Calculated properties

## gaseous Co(iPr-amd)2, name: bis(N,N'-diisopropylacetamidinato)cobalt
G0W0@ωB97X-D3(BJ)//ωB97X-D3(BJ) results
remark: not checked against measurements
EB of occupied level 43 (numbered from the HOMO, degenerate levels grouped): 23.1 eV
EB of occupied level 44 (numbered from the HOMO, degenerate levels grouped): 23.2 eV
EB of occupied level 45 (numbered from the HOMO, degenerate levels grouped): 24.7 eV
EB of occupied level 46 (numbered from the HOMO, degenerate levels grouped): 26.4 eV
EB of occupied level 47 (numbered from the HOMO, degenerate levels grouped): 28.5 eV

## initially bare 4H-SiC(11-20), after adsorbing 0.9 S per nm², removal of one surface atom as Si(g), 1.07 nm² cell
RPBE//r2SCAN+rVV10 results
remark: not checked against measurements; an upper bound
lowest-energy removal cost among the sites examined, any ligands taken off the surface: 6.80 eV

## isolated Cr adatom on Au(100)
PBEsol results
remark: the same calculation in r2SCAN+rVV10 missed its lab check on metal adatoms
adatom adsorption energy, E_ads = E(slab+atom) − E(slab) − E(atom): -3.208 eV

## Ta(CH₃)₃Cl₂_ad → Ta(CH₃)₂Cl₂_ad + CH₃_ad on I-precovered TaSi₂(10-12) (Si-term., 6.5 I_ad/nm²), 1.53 nm² surface supercell
harmonic transition-state theory on r2SCAN+rVV10//rev-vdW-DF2 results
remark: the same calculation in rev-vdW-DF2 missed its lab check on clean surfaces' barriers; the surface itself rearranges; the layer rearranges into a higher form than its reference, and a lower one may exist; the search may have missed a lower arrangement of the layer; only an estimate, as no saddle converged; may be too fast, as any rise to the separated fragments isn't counted
log10 of the reactive uptake coefficient at 300 °C, excluding site blocking by the layer: -18.4